rutile TiO₂, (001) face, 7.4 Å film by DFT-PBE → EA 4.1 eV; vs experimental value: TiO2 (rutile, P42/mnm): electron affinity 4 eV (single crystal, derived from Au barrier height, assuming effective mass 9 m0, Au Schottky barrier)
Ti₂PtZn (space group P4mm, tetragonal) by DFT (LDA) (remark: doubtful: it includes the strain energy of another functional's geometry) → formation enthalpy -0.5 eV per atom
AgCuAl₂O₄ (space group P6̄m2, hexagonal) by vdW-DF-cx (remark: without LO-TO splitting) → maximum zone-center phonon frequency (no LO-TO splitting) 811 cm⁻¹
GaAl₂N₂As (space group I4̄m2, tetragonal), (100) face, 6.8 Å film by DFT (r2SCAN) (remark: doubtful: it includes the strain energy of another functional's geometry) → surface energy σ 1.0 J/m²
wurtzite GaAs, (101̄0) face, 13.9 Å film by GLLB-SC → computed smallest direct gap 1.509 eV; vs experimental value: bulk GaAs (F-43m): band gap 1.4 eV (300 K)
ordered Mg₀.₅Zn₀.₅O (space group P4/mmm, tetragonal), (110) face, 10.5 Å film by DFT-PBEsol → ionization potential (IP) 4.4 eV
PdZnAl, (110) film, about 8 Å thick by optB86b-vdW → electronic density of states near the Fermi level (within about 0.2 eV) 0.392 states/eV per atom
ordered In₀.₇₅Al₀.₂₅P₀.₇₅Sb₀.₂₅ (space group Aem2, orthorhombic) by DFT-PBEsol → formation enthalpy -0.2 eV per atom
ordered In₀.₂₅Al₀.₇₅As (space group R3m, rhombohedral), neutral In monovacancy, 32-atom cell, from the pure elements by DFT (LDA) (remark: doubtful: it includes the strain energy of another functional's geometry) → defect formation enthalpy ΔHf 3.5 eV
Tl4Se3S (space group Fmm2) by hybrid DFT (HSE06) (remark: doubtful: it includes the strain energy of another functional's geometry) → energy of mixing ΔE_mix (reference states: TlSe and TlS, both in space group I4/mcm) 2.621 meV per atom
Mg₂Pb (space group Fm3̄m, cubic), (111) face, 4.0 Å film by DFT-PBE → surface energy σ 0.5 J/m²
rhombohedral Sb (space group R-3m), Si substituting for Sb, 1 in 32 by DFT (r2SCAN) → energy of substitution 0.8 eV
LiTi₂S₄ (space group Fd3̄m, cubic), neutral Ti on the Li site, 28-atom cell by DFT-PBE (remark: doubtful) → electronic density of states near the Fermi level (within about 0.4 eV) 0.694 states/eV per atom
ordered GaTe₀.₂₅Se₀.₇₅ (space group P3m1, trigonal), neutral Ga monovacancy (site 1 of 4), 32-atom cell, from the pure elements by PBE+D3(BJ) → defect formation enthalpy ΔHf 2.6 eV
ordered Hf₀.₂₅Zr₀.₂₅Ti₀.₅O₂ (space group C222, orthorhombic) by r2SCAN+rVV10 (remark: doubtful: it includes the strain energy of another functional's geometry) → energy of mixing ΔE_mix (reference states: HfTiO₄ and ZrTiO₄, both in space group I4̄m2) 0.780 meV per atom
Zn₃SSe₂ (space group Cmc2₁, orthorhombic), (100) face, 11.7 Å film by rSCAN → EA 3.6 eV
CsCl-type BeCo, (110) face, 10.9 Å film by DFT-PBEsol → work function 5.1 eV
2H-ZnSe, neutral Zn monovacancy, 36-atom cell by DFT-PBEsol (remark: doubtful) → total spin magnetic moment of the cell 0.475 μ_B, largest on-site spin moment 0.052 μ_B
In2AlN3 (space group P3m1), Ge substituting for Al, 1 in 4 by DFT-PBE (remark: doubtful: it includes the strain energy of another functional's geometry) → energy of substitution 2.8 eV
InGaAlSb3 (space group P3m1), (11-20) surface, 4.4 Å film by PW91 → computed smallest direct gap 1.309 eV
W₂Mo (space group Cmme, orthorhombic), (110) face, 6.4 Å film by DFT (LDA) → electronic density of states near the Fermi level (within about 0.2 eV) 0.998 states/eV per atom
osbornite (TiN), P replacing N, 1 in 16 by DFT-PBE → electronic density of states near the Fermi level (within about 0.4 eV) 0.445 states/eV per atom
hexagonal InGaO₃, (101̄0) face, 5.8 Å film by DFT-PBEsol → average distance from each atom to its closest neighbor 1.956 Å, film thickness t from the outermost nuclear positions 4.779 Å, closest atom–atom distance 1.819 Å
ordered Hf₀.₅Zr₀.₅Si (space group Pmc2₁, orthorhombic), (010) face, 5.3 Å film by PW91 → electronic density of states near the Fermi level (within about 0.2 eV) 1.058 states/eV per atom
ordered LiAlSe₀.₅S₁.₅ (space group Pm, monoclinic) by DFT-PBE → mean atomic volume 21 Å3/atom
Al3As2Sb (space group Imm2) by SCAN → computed max. energy gap near EF 1.285 eV, computed E_LUMO − E_HOMO 1.285 eV
SnGe2Te3 (space group Cm), (010) surface, 8.5 Å film by DFT-PBE (remark: doubtful: it includes the strain energy of another functional's geometry) → surface energy σ 0.2 J/m²
monoclinic NaOH (space group P2₁/m, monoclinic), neutral H monovacancy, 24-atom cell, from the pure elements by vdW-DF-cx (remark: doubtful: it includes the strain energy of another functional's geometry) → defect formation enthalpy ΔHf 2.7 eV
IrBr₃ (space group C2/m, monoclinic), 2D form, 1 layer by DFT (LDA) → computed smallest direct gap 1.696 eV
Zr₄AlPb (space group P6̄m2, hexagonal), Sc replacing Zr (next to 2 Al, 3 Pb and 6 Zr), 1 in 24 by DFT-PBE (remark: doubtful: it includes the strain energy of another functional's geometry) → energy of substitution -0.2 eV
MgSiO₃ (space group C2/m, monoclinic), (100) face, 15.6 Å film by HSE06@PBE → computed smallest direct gap 4.955 eV; vs experimental value: bulk MgSiO3 (enstatite, Pbca): band gap 8.8 eV (300 K, normal-incidence specular reflectance)
alpha-quartz SiO₂, (0001) face, 10.9 Å film by DFT (r2SCAN) → average distance from each atom to its closest neighbor 1.589 Å, film thickness t from the outermost nuclear positions 10.02 Å, closest atom–atom distance 1.513 Å